Computed values

When a free-standing [2-1-10] NW (diameter 0.44 nm) of hexagonal Ru (ruthenium) (P63/mmc) (3 atoms per repeat) is calculated with RPBE on rescaled r²SCAN geometries, the maximum magnetic moment per atomic site is 1.01 μ_B, the lowest site magnetic moment (largest moment taken as positive) is 0.58 μ_B and the Σμ_i over all atoms in the 3-atom cell is 2.17 μ_B.
We ran DFT (r2SCAN) on interstitial H in amorphous InGaZnO4 (cooling rate of 3 × 10¹² K/s) (mean over sites) (remark: a learned potential made the glass; not checked against measurements; the RPA puts such levels lower in energy) and found that its conduction band minimum minus the (+1/-1) transition level (hydride centers only at charge -1) is -1.09 eV.
We ran r²SCAN+rVV10 on rock salt AlN with Sc on 66.7% of the cation sites (stress-free, one quasi-random Sc32Al16N48 cell) and found that its mean Bader net atomic charge on aluminum is 2.51 e, its mean Bader net atomic charge on scandium is 1.89 e and its mean Bader net atomic charge on nitrogen is -2.09 e.
When the rubidium–barium neutral-atom pair in isolation (lowest electronic state found, relative to the separate atoms) is calculated with scalar-relativistic ωB97M-V (remark: not checked against measurements), the interaction potential at an internuclear distance of 0.8 Å is 615.6 eV, the interaction potential at an internuclear distance of 0.9 Å is 398.4 eV, the interaction potential at an internuclear distance of 1 Å is 270.9 eV, the interaction potential at an internuclear distance of 1.1 Å is 189.7 eV, the interaction potential at an internuclear distance of 1.2 Å is 135.0 eV and the interaction potential at an internuclear distance of 1.3 Å is 96.80 eV.
When gaseous GeCpCl3 is calculated with PBE0-D3(BJ), the dipole moment is 2.60 D, the orbital energy of the HOMO is -7.07 eV, the calculated energy difference between the LUMO and the HOMO is 5.08 eV, the zero-point energy (ZPE) is 231.2 kJ mol⁻¹, the standard molar entropy at 298 K is 428 J/(mol K) and the ω of the strongest IR band (harmonic) is 790 cm-1.
When splitting of chemisorbed CH2OH into adsorbed HCHO and a hydrogen adatom on Si-terminated NbSi2(10-12) is calculated with harmonic transition-state theory on optB88-vdW//rev-vdW-DF2 (remark: the same calculation in rev-vdW-DF2 missed its lab check on barriers), the log10 of the forward rate constant in s⁻¹ at 200 °C is 6.2, the log10 of the forward rate constant in s⁻¹ at 300 °C is 7.3 and the log10 of the forward rate constant in s⁻¹ at 400 °C is 8.2.
We ran CCSD(T)//ωB97X-D3(BJ) on O⁻ formation from gaseous S(O)H2 by electron-induced ion-pair dissociation, leaving H2S⁺ (remark: not checked against measurements) and found that its thermodynamic threshold (T = 0 K) is 11.68 eV.
When a stack of α-In2Se3-type In2S3 (fourfold side down), α-In2Se3-type In2S3 (fourfold side down) and α-In2Se3-type In2S3 (fourfold side up) (bottom to top) in AbBcA BcCaB CbAaC stacking (sites lettered from the bottom, anions in capitals) is calculated with HSE06 on r²SCAN+rVV10 geometries (remark: not checked against measurements), the calculated bandgap is 0.34 eV.
We ran HSE06-D3(BJ)//r²SCAN+rVV10 on the reaction [C4H7O2]* + Mo(CO)6 → [C4H7O2]Mo(CO)5* + CO at a full inhibitor layer of butanoic acid (bound by nPrCOOH + OH* → C4H7O2* + H2O; 3.4 per nm²) on a-SiO2 (4.1 OH/nm²) (1.45 nm² cell) (remark: not checked against measurements; one patch of a glass that a learned potential made; the slab has a lower form) and found that its adsorbed-product state energy with respect to the isolated reactants is 0.27 eV.
When the appearance of O⁺ from gaseous AsO2H under electron impact (co-products: As(O)H + 2 e⁻) is calculated with r²SCAN-D4//ωB97X-D3(BJ) (remark: not checked against measurements), the thermodynamic threshold (T = 0 K) is 17.46 eV.
We ran DFT (r2SCAN) on B-substituted wurtzite GaN (2.08% cation-site substitution) (stress-free, one quasi-random Ga47BN48 cell, single domain) (remark: not checked against measurements) and found that its piezoelectric stress coefficient e33 is 0.70 C m⁻², its piezoelectric stress coefficient e31 is -0.40 C m⁻², its piezoelectric stress coefficient e15 is -0.27 C m⁻² and its e31,f is -0.56 C m⁻².
When the gas-phase dissociative ionization e⁻ + ZrMeF3 → ZrF3 + CH3⁺ + 2 e⁻ is calculated with ωB97M-V//ωB97X-D3(BJ) (remark: not checked against measurements), the thermodynamic threshold (T = 0 K) is 12.91 eV.
When monoclinic (P21/c) ZrO2 with Al on 6.25% of the cation sites and Ta on 6.25% of the cation sites (clamped to the polar phase's (001) plane at +2% biaxial strain, in its own lowest orientation, one quasi-random Zr28Al2Ta2O64 cell) is calculated with r²SCAN+rVV10, the theoretical density is 5.968 g cm⁻³ and the effective IR-active phonon frequency is 346 cm-1.
When crystalline InP (F-43m) containing 6.25 Si_In impurities per hundred In sites (1.2×10²¹ cm⁻³) (periodic array of neutral dopants, at the undoped r2SCAN+rVV10 lattice, no spin-orbit coupling) is calculated with LAK on r²SCAN geometries (remark: the same calculation in HSE06 missed its lab check; the mass is rough, as the band is strongly mixed; the sampled k-points may miss some valleys), the electron Drude effective mass is 0.341 m_e and the unscreened Drude plasma energy is 2.23 eV.
When loss of neutral Zn(OAc) on electron ionization of gaseous Zn(OAc)2 to leave a rearranged OAc⁺ cation and 2 free electrons is calculated with ωB97M-V//ωB97X-D3(BJ) (remark: not checked against measurements), the thermodynamic threshold (T = 0 K) is 12.12 eV.
We ran hybrid DFT (HSE06) on wurtzite GaN co-doped with Be (16.7% of cation sites) and Zr (16.7% of cation sites) (stress-free, one quasi-random Ga32Be8Zr8N48 cell) (remark: not checked against measurements) and found that its a lattice parameter is 3.214 angstrom and its unit-cell parameter c is 5.076 angstrom.
We ran LAK on r²SCAN geometries on a Zn atom (neighbours O at 1.95, 1.98, 2.00 and 2.01 Å; H at 1.79 Å; nearest metal Ga at 2.84 Å; 1.79 Å from the defect) at interstitial H (charge 0; as H on metal; nearest metals Zn at 1.8 Å, In at 2.0 Å, In at 2.7 Å, Zn at 2.9 Å and Zn at 3.6 Å) in amorphous In-Ga-Zn oxide (In:Ga:Zn = 5:1:3) (remark: a learned potential made the glass; the structure isn't a minimum in HSE06; this form is never the stable one in HSE06) and found that its s contribution to the local spin moment in the PAW sphere is -0.013 electrons, its l = 1 projected spin population in the atom's PAW augmentation sphere is -0.009 electrons and its d-projected spin population within the atomic PAW sphere is 0.088 electrons.
We ran DFT (r2SCAN) on a freestanding 1.78-nm-thick (111)-oriented thin film of cubic Ir (iridium) (Fm-3m) (8 atomic layers, with 7.8 F atoms/nm² adsorbed in an ordered layer on the top face, 300 K, current along [10-1], by projection on atomic spheres) and found that its relative contribution of atomic layer 6 from the top to the ballistic conductance is 11.3 %, its relative contribution of atomic layer 7 from the top to the ballistic conductance is 13.6 % and its relative contribution of atomic layer 8 from the top to the ballistic conductance is 15.6 %.
We ran r²SCAN + SOC + Boltzmann transport with a constant relaxation time on La7Pt3 (P63mc) (r2SCAN structure) (remark: the same calculation in r2SCAN missed its lab check on Hall coefficients for a constant mean free path; the mean Hall coefficient's sign depends on the scattering that is assumed) and found that its ordinary RH at 295 K (H ∥ a, low-field limit, negative if electron-like) is 12.2 ×10⁻¹⁰ m³/C, its normal Hall coefficient at 295 K in a weak magnetic field parallel to c (negative for n-type conduction) is 2.03 ×10⁻¹⁰ m³/C and its ordinary Hall effect (OHE) coefficient averaged over orientations at 295 K (weak field, negative for electrons) is 8.79 ×10⁻¹⁰ m³/C.
We ran LAK on r²SCAN geometries on an O atom (bonded to 2 In, 1 Ga and 1 Zn; 3.64 Å from the defect) at interstitial H (charge +1; as a hydroxyl; nearest metals Ga at 2.4 Å, Ga at 2.5 Å, Ga at 2.8 Å, Ga at 2.8 Å and In at 3.2 Å) in In-Ga-Zn oxide (amorphous, 2:3:1 metal atomic ratio) (remark: such values missed their lab check; a learned potential made the glass) and found that its oxygen-17 quadrupolar coupling C_Q is 2.95 MHz.
We ran LAK + Boltzmann transport with a constant mean free path on L12 InPt3 (Pm-3m) (r2SCAN structure) (remark: not checked against measurements) and found that its transverse orbital magnetoresistance ratio averaged over three axes for field times mean free path of 100 T nm is 0.75 %, its transverse orbital magnetoresistance ratio averaged over three axes for field times mean free path of 1000 T nm is 31 %, its longitudinal orbital MR ratio [ρ(B) − ρ(0)]/ρ(0) at Bℓ = 100 T nm, three-axis mean is 0.47 % and its longitudinal orbital MR ratio [ρ(B) − ρ(0)]/ρ(0) at Bℓ = 1000 T nm, three-axis mean is 22 %.
When a Co atom (bonded to N and 3 C) of gaseous tricarbonyl(nitrosyl)cobalt (Co(CO)3(NO)) (isolated molecule) is calculated with HSE06 ΔSCF on r²SCAN+rVV10 geometries (remark: its calibration, in a metal, may not carry over; less sure for a transition metal in a compound), the vacuum-referenced Co 2p3/2 core-level binding energy calibrated against one experimental peak is 787.56 eV.
When the reaction CH3N(CH)CHCN(CH3)CH3* + O* → CH3N(CH)CHCN(CH2)CH3* + OH* on Co(0001) is calculated with optB88-vdW//rev-vdW-DF2 (remark: not checked against measurements), the ΔE_rxn (species adsorbed separately) is 0.32 eV.
We ran harmonic transition-state theory on optB88-vdW//rev-vdW-DF2 on the surface reaction between AlH3F* and WOF3* giving WHOF3* and AlH2F* on tungsten (110) (remark: the same calculation in rev-vdW-DF2 missed its lab check on barriers; the saddle is only one stage's, and another may be higher; DFT didn't follow the whole path) and found that its log10(kf/s⁻¹) at 200 °C, per site at unit coverages is -1.2, its log10(kf/s⁻¹) at 300 °C, per site at unit coverages is 1.3, its log10(kf/s⁻¹) at 400 °C, per site at unit coverages is 3.1 and its log10 of the reverse reaction rate per site in s⁻¹ at unit coverages and 300 °C is 7.7.